{"formula": "MnPdAuAl", "sg": "F-43m", "xc": "r²SCAN", "mean Bader charge on manganese atoms [e]": 0.93, "mean Bader charge on palladium atoms [e]": -1.08, "mean Bader charge on gold atoms [e]": -1.58, "mean Bader charge on aluminum atoms [e]": 1.72}
{"formula": "Br7 In1 Tl4", "sg": "C2/m", "xc": "r2SCAN+rVV10", "mean Bader charge on thallium atoms [e]": 0.71, "mean Bader charge on indium atoms [e]": 1.51, "mean Bader charge on bromine atoms [e]": -0.62}
{"formula": "Ga2 O7 Si2", "sg": "C2/m", "xc": "r²SCAN", "mean Bader charge on gallium atoms [e]": 2.06, "mean Bader charge on silicon atoms [e]": 3.34, "mean Bader charge on oxygen atoms [e]": -1.54}
{"formula": "C2 Nb1 Sn2 Ti3", "sg": "P3m1", "xc": "r²SCAN", "mean Bader charge on titanium atoms [e]": 1.50, "mean Bader charge on niobium atoms [e]": 1.23, "mean Bader charge on tin atoms [e]": -0.82, "mean Bader charge on carbon atoms [e]": -2.04}
{"formula": "Ni1 Sn3 Sr2", "sg": "Fmmm", "xc": "r²SCAN", "mean Bader charge on strontium atoms [e]": 1.41, "mean Bader charge on nickel atoms [e]": -0.62, "mean Bader charge on tin atoms [e]": -0.73}
{"formula": "Ag1 Br6 Na1 Sb1", "sg": "P312", "xc": "r2SCAN+rVV10", "mean Bader charge on sodium atoms [e]": 0.88, "mean Bader charge on silver atoms [e]": 0.55, "mean Bader charge on antimony atoms [e]": 1.59, "mean Bader charge on bromine atoms [e]": -0.50}
{"formula": "Au2 Mg1 Sn1", "sg": "Cmcm", "xc": "r²SCAN", "mean Bader charge on magnesium atoms [e]": 1.63, "mean Bader charge on gold atoms [e]": -1.11, "mean Bader charge on tin atoms [e]": 0.59}
{"formula": "Co1 O4 Rb3", "sg": "Imm2", "xc": "r2SCAN+U", "mean Bader charge on rubidium atoms [e]": 0.86, "mean Bader charge on cobalt atoms [e]": 1.62, "mean Bader charge on oxygen atoms [e]": -1.05}
{"formula": "Al1 Cr2 Fr1 O8", "sg": "P-3m1", "xc": "r2SCAN+U", "mean Bader charge on francium atoms [e]": 0.95, "mean Bader charge on aluminum atoms [e]": 2.62, "mean Bader charge on chromium atoms [e]": 2.24, "mean Bader charge on oxygen atoms [e]": -1.01}
{"formula": "Au6 Hf1 Pd2", "sg": "C2/m", "xc": "r²SCAN", "mean Bader charge on hafnium atoms [e]": 1.97, "mean Bader charge on palladium atoms [e]": -0.20, "mean Bader charge on gold atoms [e]": -0.26}
{"formula": "Ac1 Br2 F1", "sg": "R3m", "xc": "r2SCAN+rVV10", "mean Bader charge on actinium atoms [e]": 2.29, "mean Bader charge on bromine atoms [e]": -0.72, "mean Bader charge on fluorine atoms [e]": -0.85}
{"formula": "In2 O6 Rb3 Tl1", "sg": "C2/m", "xc": "r²SCAN", "mean Bader charge on rubidium atoms [e]": 0.82, "mean Bader charge on thallium atoms [e]": 1.49, "mean Bader charge on indium atoms [e]": 1.87, "mean Bader charge on oxygen atoms [e]": -1.28}
{"formula": "LaMn4Am3O12", "sg": "Pm", "xc": "r2SCAN+U", "mean Bader charge on lanthanum atoms [e]": 2.15, "mean Bader charge on manganese atoms [e]": 1.79, "mean Bader charge on americium atoms [e]": 2.10, "mean Bader charge on oxygen atoms [e]": -1.30}
{"formula": "Ag4 Au1 Sr1", "sg": "F-43m", "xc": "r²SCAN", "mean Bader charge on strontium atoms [e]": 1.41, "mean Bader charge on silver atoms [e]": -0.18, "mean Bader charge on gold atoms [e]": -0.67}
{"formula": "CaLa2GaO", "sg": "P4/mmm", "xc": "r²SCAN", "mean Bader charge on calcium atoms [e]": 1.25, "mean Bader charge on lanthanum atoms [e]": 1.16, "mean Bader charge on gallium atoms [e]": -2.07, "mean Bader charge on oxygen atoms [e]": -1.50}
{"formula": "Ag2MgSnSe4", "sg": "I-4", "xc": "r2SCAN+rVV10", "mean Bader charge on silver atoms [e]": 0.33, "mean Bader charge on magnesium atoms [e]": 1.64, "mean Bader charge on tin atoms [e]": 1.30, "mean Bader charge on selenium atoms [e]": -0.90}
{"formula": "La2Rh3AuSb4", "sg": "P-4m2", "xc": "r²SCAN", "mean Bader charge on lanthanum atoms [e]": 1.60, "mean Bader charge on rhodium atoms [e]": -0.85, "mean Bader charge on gold atoms [e]": -0.77, "mean Bader charge on antimony atoms [e]": 0.03}
{"formula": "MoPt2-type VPt2", "xc": "r²SCAN", "mean Bader charge on vanadium atoms [e]": 1.30, "mean Bader charge on platinum atoms [e]": -0.65}
{"formula": "Mn1 Ni4 Si1", "sg": "C2/m", "xc": "r²SCAN", "mean Bader charge on manganese atoms [e]": 0.67, "mean Bader charge on nickel atoms [e]": -0.23, "mean Bader charge on silicon atoms [e]": 0.25}
{"formula": "Hf1 Rh2 Sc1", "sg": "P4/mmm", "xc": "r²SCAN", "mean Bader charge on scandium atoms [e]": 1.59, "mean Bader charge on hafnium atoms [e]": 1.60, "mean Bader charge on rhodium atoms [e]": -1.60}
{"formula": "GeP (germanium phosphide)", "sg": "P-3m1", "xc": "r2SCAN+rVV10", "mean Bader charge on germanium atoms [e]": 0.47, "mean Bader charge on phosphorus atoms [e]": -0.47}
{"formula": "alpha-cobalt sulphate", "xc": "r2SCAN+U", "mean Bader charge on cobalt atoms [e]": 1.52, "mean Bader charge on sulfur atoms [e]": 4.10, "mean Bader charge on oxygen atoms [e]": -1.40}
{"formula": "CsBrO3 (cesium bromate)", "sg": "R3m", "xc": "r²SCAN", "mean Bader charge on cesium atoms [e]": 0.90, "mean Bader charge on bromine atoms [e]": 2.09, "mean Bader charge on oxygen atoms [e]": -1.00}
{"formula": "Ag2 In6 Sr1", "sg": "P4/mmm", "xc": "r²SCAN", "mean Bader charge on strontium atoms [e]": 1.43, "mean Bader charge on silver atoms [e]": -0.69, "mean Bader charge on indium atoms [e]": -0.01}